Calculated properties

Calculations on a zinc atom occupying an aluminum lattice site in ordered Ga0.25Al0.75P (P-43m, no. 215) (ordered phase of the alloy) with DD-RSH-CAM (remark: not converged with the cell's size; this method missed its lab check on levels) yield a FWHM at 300 K of the luminescence from electron capture by a centre of charge 0 of 0.30 eV.

With binary-encounter-Bethe (BEB) theory on G0W0 levels//ωB97X-D3(BJ), we obtain for gaseous SiHMeCl (name: chlorohydrido(methyl)silicon) (remark: not checked against measurements) a total electron-impact ionization cross section at 70 eV of 10.5 Å², a total electron-impact ionization cross section at 100 eV of 9.92 Å², a total electron-impact ionization cross section at 200 eV of 7.50 Å², a total electron-impact ionization cross section at 500 eV of 4.23 Å² and a total electron-impact ionization cross section at 1000 eV of 2.52 Å².

With rev-vdW-DF2//r2SCAN+rVV10, we obtain for the reaction La(PEt3)2* + 3 Cl* → La vacancy + LaCl3(PEt3)2(g) at a top La atom (originally bonded to 8 Cl) on LaCl3 surface with (10-10) orientation (surface area of 1.96 nm² per cell) (remark: not checked against measurements; a state may be metastable) a desorption energy of the etching product of 3.84 eV.

Calculations on Rh(CH2CHCH2)(CO)2 + GeH4 → RhH(CO)2 + GeH3CH2CHCH2 (gas-phase ligand exchange) with CCSD(T)//ωB97X-D3(BJ) (remark: not checked against measurements; its basis overbinds saddles with such heavy atoms, so the barrier is probably too low) yield a relative enthalpy ΔH of the singlet TS in step 2 of 2 at 298 K (separated reactants as zero) of 58.5 kJ mol⁻¹.

With r2SCAN+rVV10 on rev-vdW-DF2 geometries, we obtain for an ordered monolayer of the amine C12H27N (R-NH2 → RNH2*, R = dodecyl) on clean Ag(111) (remark: not checked against measurements; a small difference, which magnifies errors) a differential reaction energy per molecule from 3.97 to 4.63 molecules/nm² (negative = favorable) of -1.2 eV.

With HSE06 hybrid DFT, we obtain for Ti_Al near the a-Al2O3/a-InGa3Zn2O8 interface (distance to interface 1 = 0.0 Å, in a-InGa3Zn2O8, O coordination number 5) (remark: one site in one model; this method missed its lab check) an isotropic Ti-47 hyperfine coupling constant of the atom with the largest spin density, charge state 0 of 22.9 MHz.

Calculations on Mn on Ga's site in wurtzite GaN (P63mc) (charge +2, 2 unpaired electrons, no free-carrier scattering, 1e20 defects/cm³, averaged over directions) with HSE06 (partly with r2SCAN force constants) + T-matrix and Boltzmann transport (remark: the same calculation in r2SCAN missed its lab check on dopants that give free carriers; the defect's scattering is probably a little low; leaves out scattering by the defect's spin or reorientation; the change in the bonds probably reaches beyond the atoms calculated; from a small supercell, whose images affect the defect strongly) yield a phonon thermal conductivity at 300 K with defect-induced force-constant changes but no mass difference of 161 W/m·K.

Calculations on the transition state for conversion of Hf(CH3O)2Cl2 and CH3OH into Hf(CH3O)3Cl and HCl by homogeneous vapor-phase protonolysis (reaction path with spin multiplicity 1) with ωB97X-D3(BJ) yield a Hf···Cl separation in the bond undergoing cleavage of 3.05 angstrom, a MBO(Hf–Cl) for the breaking bond of 0.22, a H···O separation in the bond undergoing cleavage of 1.61 angstrom, a MBO(H–O) for the breaking bond of 0.11, a length of the developing hafnium–oxygen bond of 2.00 angstrom and a forming-bond Hf-O Mayer BO of 0.81.